DFT results

| Crystal | Space group | Functional | Result |
|---|---|---|---|
| Ba2Si6Sr | P6/mmm | DFT-r2SCAN | atomic volume 24.4 Å^3/atom |
| F4InLi | Pbcn | DFT-r2SCAN | a-axis electron effective mass 0.57 mₑ; effective mass of electrons along the crystallographic c axis 0.59 mₑ; m_e* along b 0.61 mₑ |
| AgCl6NaRh | P-31c | DFT-r2SCAN | magnetisation μ_0M 0.057 T; degree of spin polarisation at the Fermi energy -87 % |
| Al2BaZn6 | P4/mmm | DFT-r2SCAN | CIELAB lightness L* 85; a* (CIELAB colour) -1; CIELAB yellow-blue coordinate b* -5; chroma C* 5 |
| AuP2Sr2 | C2/m | r2SCAN+rVV10 | formation energy -1.06 eV/atom |
| YCu4Zn | F-43m | DFT-r2SCAN | bare conduction-electron plasma energy E_p 4.67 eV; lowest plasmon excitation energy 13.10 eV; −ε′/ε″ (633 nm) 0.44; solar-weighted absorptance of an optically thick sample 38 %; light transmittance τ_v of a 10 nm layer 23 %; average interband ε₂ between 800 and 2500 nm 33 |
| Ho3Ru4Si12 | Cmce | DFT-r2SCAN | Ho 5d partial density of states at the Fermi level per eV per Ho atom 0.29; Ru 4d partial density of states at the Fermi level per eV per Ru atom 0.29; Si 3p partial density of states at the Fermi level per eV per Si atom 0.10 |
| Y2InP | R-3m | r2SCAN+rVV10 | Y 4d partial density of states at the Fermi level per eV per Y atom 0.50; In 5s partial density of states at the Fermi level per eV per In atom 0.024; In 5p partial density of states at the Fermi level per eV per In atom 0.53; P 3p partial density of states at the Fermi level per eV per P atom 0.075 |